fluorinated (1̄11)-oriented surface of monoclinic-phase HfO₂ with fluorine at 18.3 atoms per square nanometre, one impact of a neutral 25 eV Xe atom, 0° incidence (along the normal), aimed 0.1 Å from the top Hf atom, passing an F 1.8 Å above the top at 0.54 Å and an Hf at the top at 0.10 Å, slab temperature 0 K, at the time the force on the projectile peaks
functional: PBEsol on r2SCAN geometries
remark: not checked against measurements; one trajectory, not a mean
E_pot − E_pot(slab at rest, projectile at ∞): 12.16 eV

Si(100)-2×1 fully covered by H-Si-Si-H dimers, one impact of a neutral 25 eV Xe atom, along the normal, straight-in line passing 1.92 Å from Si (z = −1.2 Å) and 0.14 Å from Si (z = −2.5 Å), z from the top, slab at 0 K, when the projectile feels its largest force
functional: PBEsol on r2SCAN geometries
remark: not checked against measurements; one trajectory, not a mean
E_pot − E_pot(slab at rest, projectile at ∞): 7.17 eV